- gaseous SbMe2Ph⁺, doublet, cation of: dimethyl(phenyl)antimony: ωB97X-D3(BJ) shortest Sb-C distance (center to ligand) 2.064 Å, longest Sb-C distance (center to ligand) 2.104 Å, C-Sb-C angle 109 degrees